First-principles data

## MgIn (P4/mmm), (110) surface, 11.6 Å film
GGA-PBEsol results
remark: doubtful: it includes the strain energy of another functional's geometry
surface energy: 0.68 J m-2

## Ti₄NbN₅(001) (Immm), 15.0 Å thick
GGA-PBEsol results
surface energy: 2.86 J m-2

## ThOS (P4/nmm), (100) surface, 7.9 Å film
TPSS results
remark: doubtful: it includes the strain energy of another functional's geometry
surface energy: 1.05 J m-2

## β-TaNO (P21/c), (001) surface, 5.1 Å film
PET-OMat-S+D3(BJ) (machine-learned potential) results
surface energy: 1.96 J m-2

## zinc-blende CdS(110) (F4̄3m), 6.2 Å thick
GGA-PBEsol results
surface energy: 0.46 J m-2

## Ga₂BSbAs₂(112̄0) (P3m1), 9.7 Å thick
GGA-PBEsol results
surface energy: 0.73 J m-2

## FeNiB2 (Pmn21), (010) surface, 5.2 Å film
GGA-PBE results
remark: doubtful
surface energy: 2.35 J m-2

## Ni₂B(101) (I4/mcm), 4.8 Å thick
GGA-PBEsol results
surface energy: 2.63 J m-2

## ordered HgS₀.₅Se₀.₅(112̄0) (P3m1), 4.3 Å thick
PET-MAD-S 1.6 (machine-learned potential) results
surface energy: 0.17 J m-2

## W₂MoSi₆(001) (C222), 6.6 Å thick
GGA-PBE results
remark: doubtful: it includes the strain energy of another functional's geometry
surface energy: 2.05 J m-2

## KFe₂As₂(101) (I4/mmm), 7.1 Å thick
GGA-PBEsol results
surface energy: 1.04 J m-2

## Cd₃SSeTe(010) (Imm2), 4.4 Å thick
GGA-PBE results
surface energy: 0.20 J m-2